AlMe2Cl adsorbed on bare bixbyite In2O3(111) (molecularly adsorbed at 0.56 per nm²) was studied in r2SCAN+rVV10, where its shortest bond from adsorbate Cl to surface In equals 2.70 Å, its shortest bond from adsorbate Al to surface O equals 1.80 Å, its largest change in Al-Cl bond length on adsorption equals 0.332 Å and its largest change in Al-C bond length on adsorption equals 0.012 Å.
dimethylaluminium chloride adsorbed on adsorbate-free In$_{0.5}$Ga$_{0.5}$As(110) (molecularly adsorbed at 0.69 per nm²) was studied in r2SCAN+rVV10 (remark: the alloy is an ordered stand-in), where its shortest bond from adsorbate Cl to surface In equals 2.65 Å, its shortest bond from adsorbate Al to surface As equals 2.54 Å, its largest change in Al-Cl bond length on adsorption equals 0.170 Å and its largest change in Al-C bond length on adsorption equals 0.034 Å.
Within r2SCAN+rVV10, AlMe2Cl adsorbed on bare InP(110) (coverage 0.68 per nm², intact) is found to have a shortest bond from adsorbate Cl to surface In of 2.65 Å, a shortest bond from adsorbate Al to surface P of 2.44 Å, a largest change in Al-Cl bond length on adsorption of 0.168 Å and a largest change in Al-C bond length on adsorption of 0.046 Å.